## MoMn4Ru3 (P-6m2)
r2SCAN results
bulk modulus B: 171 GPa

## AgInI2 (P-421m)
r2SCAN+rVV10 results
density: 5.15 g/cm^3
formation energy with respect to competing phases: 163 meV per atom
cohesive energy per atom: 2.46 eV atom⁻¹